Computed values

[AM05] Ba3Mg3In2Ga [P-62m], +3% biaxial strain in the (11-20) plane: density of states within about 0.2 eV of the Fermi level = 0.926 states/eV per atom
[r2SCAN+rVV10] Ge5Si2C7 [R3m]: formation energy = 0.6 eV/atom
[HSE06+D3] Si2HCl5 [P21/c], +3.6% uniaxial strain along [001]: lattice constant a = 7.396 Å, lattice constant b = 12.66 Å, lattice constant c = 10.52 Å, density = 1.669 g/cm³, mean distance to the nearest neighbour = 1.894 Å, shortest distance from Cl to its first shell of neighbours = 2.031 Å
[MACE-MPA-0 (machine-learned potential)] La3Fe2Ge4 [C2/m], +2.4% shear strain between [100] and [010]: energy relative to the unstrained cell = 1.820 meV/atom, shear stress = 1.113 GPa
[rVV10] C22H15Cl2O6P [P1] (remark: doubtful): hole mass (harmonic mean over directions) = 3.713 m_e
[LDA] TaNbCo3Al3 [P4mm] (remark: doubtful: it includes the strain energy of another functional's geometry): formation energy = -0.2 eV/atom
[r²SCAN] Cs2NbCl4I2 [I4/mmm]: volume = 36 Å³/atom
[HSE06+D3] Ne [Fm-3m] (remark: doubtful: two programs disagree under rVV10): volume = 18 Å³/atom
[LDA] Sc4GeTe3 [Pm-3m]: density of states within about 0.2 eV of the Fermi level = 0.437 states/eV per atom
[BEEF-vdW] La2Ag3Ni [Pmm2]: volume = 24 Å³/atom
[HSE06] Zr3TiC2Pb2 [P3m1]: lowest optical phonon at the zone centre (negative if imaginary) = 46.16 cm⁻¹
[r2SCAN+rVV10] Pt2VMo2Se10 [P-3m1]: calculated band gap = 0.0 eV